Compound & Case & Theory & Remark & Initial-state shift in the 1s binding energy of one oxygen atom caused by the defect centered 4.3 Å away [eV] & Initial-state shift in the 1s binding energy of one oxygen atom caused by the defect centered 4.6 Å away [eV] \\
\hline
SiO2/Si(001) (model 3) & Si vacancy with added 2 H (charge -1; spin moment 1 μB; 3.4 Å into the Si from the interface; nearest its centre are H at 1.0 Å, H at 1.0 Å and Si at 2.3 Å) in a stack & PBEsol on HSE06 geometries & atoms' shifts narrowly missed their lab check; one small model of the interface & -0.29 & -0.35 \\